With DFT-PBE, we obtain for Mn2Ir2SnSi (space group #31) (+2% equibiaxial strain in (001)) a magnetic moment of 1.27 μB per atom.

With DFT (LDA), we obtain for NbMoRuCo (space group #47) (+1% biaxial (100) strain at constant perpendicular cell length) an electronic density of states near the Fermi level (within about 0.2 eV) of 1.056 states/eV per atom, a mean Fermi velocity ⟨v_F⟩ of 4.541 10⁵ m/s, a strain energy per atom of 4.770 meV per atom and a mean in-plane stress σ_∥ (positive = tensile) of 5.542 GPa.